Mg2Ag6Sb [P42/mnm], element: Sb by r2SCAN, calibrated -> IS (121Sb) -0.37 mm/s